DFT results

At the DFT-PBEsol level, V$_{Ta}^{×}$ (next to 3 Ag, 9 Co and 4 Ta) in Ta$_4$Co$_7$Ag in R$\bar{3}$m (simulation box of 36 atoms) shows a mean density of states in a window of roughly ±0.4 eV centred on E$_F$ of 1.178 states/eV per atom and a max. atomic spin moment m$_s$ of 0.000 μB. At the DFT-HSE06 level, Bi$_{V}$ (site 1 of 3) in HfV$_3$O$_8$ in Pmmm (1/9 substitution) shows a mean density of states in a window of roughly ±0.4 eV centred on E$_F$ of 0.057 states/eV per atom, a spin polarization ratio near the Fermi energy of 63.63 %, a net spin magnetisation per cell of 7.003 μB and a max. atomic spin moment m$_s$ of 0.953 μB. According to MGGAC, Ta$_4$C$_2$SiGe in P$\bar{6}$m2 has a mean density of states in a window of roughly ±0.4 eV centred on E$_F$ of 0.319 states/eV per atom. At the DFT-r2SCAN level, Cu$_{Ag}$ in Zr$_3$Ag in Pm$\bar{3}$n (1/8 substitution) shows a mean density of states in a window of roughly ±0.4 eV centred on E$_F$ of 1.077 states/eV per atom. According to DFT-PBEsol, a neutral Y-on-Os antisite in Ra2YOsO6 in I4/mmm (40-atom cell) (remark: not the ground state; doubtful: the moment doesn't fit the electron count, so bands are partly filled on this k-mesh) has a mean density of states in a window of roughly ±0.4 eV centred on E$_F$ of 0.311 states/eV per atom, a spin polarization ratio near the Fermi energy of 56.01 %, a net spin magnetisation per cell of 6.535 μB and a max. atomic spin moment m$_s$ of 1.031 μB. According to DFT-HSE06, A15 V$_3$Ni has a mean density of states in a window of roughly ±0.4 eV centred on E$_F$ of 0.825 states/eV per atom. At the DFT-HSE06 level, a neutral W-on-Si antisite (next to 2 Mo, 8 Si and 4 W) in WMoSi2 in P4mm (32-atom cell) shows a mean density of states in a window of roughly ±0.4 eV centred on E$_F$ of 0.306 states/eV per atom. According to DFT-PBEsol, MgGa$_2$ in I4/mmm has a mean density of states in a window of roughly ±0.4 eV centred on E$_F$ of 0.396 states/eV per atom. At the DFT-PBEsol level, Rh$_{Ir}$ in MoIrCo$_2$ in P4/mmm (1/8 substitution) shows a mean density of states in a window of roughly ±0.4 eV centred on E$_F$ of 1.000 states/eV per atom, a spin polarization ratio near the Fermi energy of 2.76 %, a net spin magnetisation per cell of 4.864 μB and a max. atomic spin moment m$_s$ of 0.375 μB. At the DFT (LDA) level, Ti$_5$Ge$_3$ in P6$_3$/mcm shows a mean density of states in a window of roughly ±0.4 eV centred on E$_F$ of 0.767 states/eV per atom. According to AM05, Ba$_2$CaYTe$_4$ in P2/m has a mean density of states in a window of roughly ±0.4 eV centred on E$_F$ of 0.316 states/eV per atom. At the DFT-PBEsol level, Sr$_{Ba}$ in Ba$_2$AuSb in P4/mmm (1/16 substitution) shows a mean density of states in a window of roughly ±0.4 eV centred on E$_F$ of 0.391 states/eV per atom. According to DFT-PBEsol, Sc$_6$TaO$_{12}$ in R$\bar{3}$ has a mean density of states in a window of roughly ±0.4 eV centred on E$_F$ of 0.582 states/eV per atom, a G$_H$ of 68.21 GPa, an isotropic Young's modulus in the Voigt–Reuss–Hill (VRH) scheme of 180.3 GPa, an elastic stiffness constant C$_{11}$ of 252.6 GPa, an elastic stiffness constant C$_{12}$ of 135.4 GPa and an elastic stiffness constant C$_{13}$ of 109.1 GPa. According to r²SCAN+SOC, a neutral Nb vacancy in Hf3Zr3Nb2N8 in C2/m (48-atom cell) has a mean density of states in a window of roughly ±0.4 eV centred on E$_F$ of 0.273 states/eV per atom. At the DFT-r2SCAN level, Ta4VPd in Amm2 shows a mean density of states in a window of roughly ±0.4 eV centred on E$_F$ of 0.884 states/eV per atom and a mixing energy relative to V$_5$Pd and Ta$_5$Pd in the Cmmm structure of 9.401 meV atom⁻¹. According to r²SCAN+SOC, a neutral Zr vacancy (17-fold site) in Zr5Sn3N in P63/mcm (36-atom cell) has a mean density of states in a window of roughly ±0.4 eV centred on E$_F$ of 0.524 states/eV per atom. At the DFT-HSE06 level, NbWCo$_6$ in Pmm2 shows a mean density of states in a window of roughly ±0.4 eV centred on E$_F$ of 0.455 states/eV per atom, a spin polarization ratio near the Fermi energy of -16.09 % and a max. atomic spin moment m$_s$ of 1.600 μB. According to DFT (LDA), Sr$_2$CaMgCu$_4$P$_4$ in C2/m has a mean density of states in a window of roughly ±0.4 eV centred on E$_F$ of 0.129 states/eV per atom. At the rMS-RPBEl level, Ti$_4$Ag$_2$Al$_9$Fe in Cm (two widely spaced dopants) shows a mean density of states in a window of roughly ±0.4 eV centred on E$_F$ of 0.467 states/eV per atom, a spin polarization ratio near the Fermi energy of -2.76 %, a net spin magnetisation per cell of 4.098 μB and a max. atomic spin moment m$_s$ of 2.444 μB. According to DFT-HSE06, Bi$_{Sb}$ in Mg$_3$Pd$_4$Sb in R$\bar{3}$m (1/4 substitution) has a mean density of states in a window of roughly ±0.4 eV centred on E$_F$ of 0.226 states/eV per atom. At the DFT (LDA) level, Si5C in Cm shows a mean density of states in a window of roughly ±0.4 eV centred on E$_F$ of 0.064 states/eV per atom. According to DFT (LDA), a neutral C interstitial in Ba6RhSb2 in P31m (27-atom cell) has a mean density of states in a window of roughly ±0.4 eV centred on E$_F$ of 0.743 states/eV per atom. According to DFT-PBEsol, As$_{In}$ in InTe-II (1/27 substitution) has a mean density of states in a window of roughly ±0.4 eV centred on E$_F$ of 0.473 states/eV per atom. According to DFT-r2SCAN, V$_{B}^{×}$ in LuIr$_3$B$_2$ in P6/mmm (simulation box of 36 atoms) has a mean density of states in a window of roughly ±0.4 eV centred on E$_F$ of 0.330 states/eV per atom. According to DFT-HSE06, V$_{Ir}^{×}$ in Ir$_2$AuZn$_3$ in Cmmm (simulation box of 24 atoms) has a mean density of states in a window of roughly ±0.4 eV centred on E$_F$ of 0.209 states/eV per atom. At the DFT (LDA) level, FeRuP$_2$ in C2 shows a mean density of states in a window of roughly ±0.4 eV centred on E$_F$ of 0.596 states/eV per atom. According to DFT (LDA), a (010)-oriented surface of TiCu$_2$ in Cmcm (9.0-Å-thick slab) has a mean density of states in a window of roughly ±0.4 eV centred on E$_F$ of 0.704 states/eV per atom. According to DFT-r2SCAN, Cl$_{i}^{×}$ in La$_4$InCl$_5$ in P$\bar{1}$ (simulation box of 30 atoms) has a mean density of states in a window of roughly ±0.4 eV centred on E$_F$ of 0.450 states/eV per atom. At the DFT-HSE06 level, Cd$_{Si}$ in Mn5Si3-type Y$_5$Si$_3$ (Cd doping level: 16.7%) shows a mean density of states in a window of roughly ±0.4 eV centred on E$_F$ of 0.544 states/eV per atom. According to DFT-r2SCAN, a neutral Ir-on-Al antisite in Mg2IrAl3 in P63/mmc (36-atom cell) has a mean density of states in a window of roughly ±0.4 eV centred on E$_F$ of 0.378 states/eV per atom. At the MS-B86bl level, Ru$_{Fe}$ in WFeCo$_2$ in P4/mmm (1/8 substitution) shows a mean density of states in a window of roughly ±0.4 eV centred on E$_F$ of 0.679 states/eV per atom. At the LAK level, La$_2$Ni$_3$AlGe$_4$ in C222 shows a mean density of states in a window of roughly ±0.4 eV centred on E$_F$ of 0.394 states/eV per atom.